Simulation summary

With r2SCAN+rVV10, we obtain for a Cl atom (bonded to Hf) of intact adsorbed HfCl4 on bare hexagonal La2O3(0001) (coverage 0.83 per nm²) a r(Cl-Hf) of 2.37 Å and a height relative to the topmost heavy atom of the surface before adsorption of 3.3 Å.
With r2SCAN+rVV10, we obtain for a Cl atom (bonded to Hf of the surface; accepting an H bond from O) of reacted HCl (split into Cl (on Hf) and H (on O)) on hydroxylated monoclinic HfO2(001) surface (7.6 bridging OH/nm²) (adsorption density 0.95 nm⁻²) (remark: other products may be lower) a distance from adsorbate Cl to the bonded surface Hf atom of 2.58 Å, a hydrogen-bond distance to the H of the donor O–H group of 2.43 Å and a height relative to the topmost heavy atom of the surface before adsorption of 1.3 Å.
Calculations on a Cl atom (bonded to Hf, and to Zn of the surface) of intact adsorbed HfCl4 on wurtzite ZnO(10-10) bearing 11.9 F per nm² after fluorination (adsorption density 0.75 nm⁻²) with r2SCAN+rVV10 (remark: the surface is metastable, as it has a lower form; at best metastable, as a reacted form is lower; a bond of the surface opens) yield a r(Cl-Hf) of 2.42 Å, a distance from adsorbate Cl to the bonded surface Zn atom of 2.47 Å and a height relative to the topmost heavy atom of the surface before adsorption of 0.2 Å.